Compound	Space group	System	Functional	Remark	Result
monoclinic Ga2O3	-	Zr–Li defect pair (Zr_Ga–Li_Ga), charge 0, spin 1/2, on the Ga site with 4 O at a mean 1.84 Å and the Ga site with 6 O at a mean 2.00 Å, about C1 symmetry, nucleus: Li with 4 O at 1.86 to 1.94 Å, part of the defect, 1.94 Å from the atom with the most spin	r²SCAN on HSE06 geometries	-	a_iso(⁷Li) -2.57 MHz; dipolar HFCC A_dip of ⁷Li (A∥ = A_iso + 2A_dip) 2.55 MHz; e²qQ/h for ⁷Li -0.14 MHz; Voronoi spin population of the atom -0.004 electrons
wurtzite AlN	-	Li–Li defect pair (Li_Al–Li_Al), charge -1, spin 1/2, about C1 symmetry, nucleus: Li with 3 N at 1.93 to 1.96 Å, part of the defect, 3.1 Å from the atom with the most spin	HSE06	the ground state is unsure	a_iso(⁷Li) -0.53 MHz; dipolar HFCC A_dip of ⁷Li (A∥ = A_iso + 2A_dip) 0.74 MHz; e²qQ/h for ⁷Li -0.46 MHz; EFG asymmetry parameter η 0.14; Voronoi spin population of the atom 0.004 electrons
InGaZnO4	P2/m, #10	Li–Al defect pair (Li_Zn–Al_Zn), Ga and Zn ordered in rows, charge +1, spin 1/2, about C1 symmetry, nucleus: Li with 4 O at 1.92 to 2.04 Å, part of the defect, 2.01 Å from the atom with the most spin	PBEsol on HSE06 geometries	-	a_iso(⁷Li) -2.11 MHz; dipolar HFCC A_dip of ⁷Li (A∥ = A_iso + 2A_dip) 1.57 MHz; e²qQ/h for ⁷Li -0.08 MHz; Voronoi spin population of the atom -0.003 electrons
monoclinic HfO2	P21/c, #14	Li–In defect pair (Li_i–In_Hf), charge -1, spin 1/2, about C1 symmetry, nucleus: Li with 4 O at 1.88 to 1.96 Å, 1 In at 2.42 Å and 1 Hf at 2.53 Å, part of the defect, 2.53 Å from the atom with the most spin	DD-PBE0 on HSE06 geometries	this charge is never the stable one	a_iso(⁷Li) -0.87 MHz; dipolar HFCC A_dip of ⁷Li (A∥ = A_iso + 2A_dip) 0.78 MHz; e²qQ/h for ⁷Li -0.50 MHz; Voronoi spin population of the atom 0.013 electrons
low quartz (SiO2)	-	Li–Ga defect pair (Li_i–Ga_Si), charge +1, spin 1/2, about C1 symmetry, nucleus: Li with 4 O at 1.93 to 2.00 Å, 1 Si at 2.59 Å and 1 Ga at 2.63 Å, part of the defect, 3.97 Å from the atom with the most spin	HSE06	HSE06, which gave the structure, may spread the hole too far	a_iso(⁷Li) -0.23 MHz; dipolar HFCC A_dip of ⁷Li (A∥ = A_iso + 2A_dip) 0.40 MHz; e²qQ/h for ⁷Li -0.10 MHz; Voronoi spin population of the atom 0.000 electrons